DFT results

Compound; Case; Method; ΔZPE‡ [eV]; ΔE_ZPE of the reaction, with the products at infinite separation [eV]
H-passivated Si(110); reaction H* + H* → H2(g) (recombinative desorption) at two top atoms that surface each other across a trough (Si-H and Si-H), 1.25 nm² cell; r2SCAN+rVV10; -0.10; -0.16